First-principles data

Na4AuCuP2 (C2/m, No. 12); PBE; shortest P–neighbor distance in the first coordination shell: 2.253 angstrom; maximum first-shell P–neighbour separation r_max: 2.413 angstrom
Al4NPAs2 (Cm, No. 8); r2SCAN; shortest P–neighbor distance in the first coordination shell: 2.303 angstrom; maximum first-shell P–neighbour separation r_max: 2.404 angstrom
monoclinic nickel diphosphide (C2/c, No. 15); PBEsol; shortest P–neighbor distance in the first coordination shell: 2.179 angstrom; maximum first-shell P–neighbour separation r_max: 2.226 angstrom
Zr4Al2SbP (Pm, No. 6); PBEsol; shortest P–neighbor distance in the first coordination shell: 2.510 angstrom; maximum first-shell P–neighbour separation r_max: 2.954 angstrom
Zn2Sn2P3As (C2, No. 5); PBEsol; shortest P–neighbor distance in the first coordination shell: 2.357 angstrom; maximum first-shell P–neighbour separation r_max: 2.529 angstrom
gamma-Zn3P2O8 (P21/c, No. 14); PBEsol; shortest P–neighbor distance in the first coordination shell: 1.544 angstrom; maximum first-shell P–neighbour separation r_max: 1.572 angstrom
cristobalite-type boron phosphate (I-4, No. 82), -0.5% uniaxial strain parallel to [100]; r2SCAN (remark: doubtful); shortest P–neighbor distance in the first coordination shell: 1.527 angstrom; maximum first-shell P–neighbour separation r_max: 1.527 angstrom
Ga4PAs2Sb (Pm, No. 6); PBEsol; shortest P–neighbor distance in the first coordination shell: 2.362 angstrom; maximum first-shell P–neighbour separation r_max: 2.435 angstrom
InGaAlP3 (Cm, No. 8); PBE; shortest P–neighbor distance in the first coordination shell: 2.376 angstrom; maximum first-shell P–neighbour separation r_max: 2.577 angstrom
Al6As2PSb3 (Cm, No. 8); PBEsol; shortest P–neighbor distance in the first coordination shell: 2.386 angstrom; maximum first-shell P–neighbour separation r_max: 2.453 angstrom